Simulation summary

Sc₂AuGa₂ (#127) was studied in r2SCAN meta-GGA, where its interband imaginary permittivity ε″ at 3 eV equals 9.0 and its interband imaginary permittivity ε″ at 5 eV equals 12.

Co3ZnN (Pm-3m) was studied in r2SCAN meta-GGA, where its magnetisation μ0M equals 0.81 T and its spin polarization at the Fermi level equals -35 %.

Ba₃Cu₂Fe₂O₅Se₂ (#139) was studied in r2SCAN meta-GGA, where its K/G equals 1.98, its longitudinal wave speed cL equals 4.92 km/s, its shear sound velocity equals 2.70 km/s, its mean acoustic wave velocity equals 3.01 km/s, its Debye temperature θD equals 352 K and its lower limit of lattice thermal conductivity equals 0.89 W m⁻¹ K⁻¹.

Within r2SCAN meta-GGA, ZrPd (#51) is found to have a modulus of the palladium nuclear quadrupole coupling e²Qq/h of 48.1 MHz and a position of the highest-frequency peak in the palladium NQR spectrum of 13.4 MHz.

Within r2SCAN meta-GGA, ScZrTi₂P₂ (#107) is found to have a ρλ product along the least favorable axis of 32.8 ×10⁻¹⁶ Ω m².

Within r2SCAN meta-GGA, KMgCoH₆ (#149) is found to have an average Bader charge of K of 0.84 e, an average Bader charge of Mg of 1.67 e, an average Bader charge of Co of 0.41 e and an average Bader charge of H of -0.49 e.

Within r2SCAN meta-GGA, Mg5Zn (Amm2) is found to have an average volume per atom of 21 Å^3/atom.

Within r2SCAN meta-GGA, Ti2AuO (Cmcm) is found to have a Ti 3d PDOS per atom integrated over occupied states of 2.8, an occupied Ti 3d band centre relative to EF of -2.31 eV, an Au 5d PDOS per atom integrated over occupied states of 9.5, an occupied Au 5d band centre relative to EF of -5.24 eV, an O 2p PDOS per atom integrated over occupied states of 4.9 and an occupied O 2p band centre relative to EF of -7.74 eV.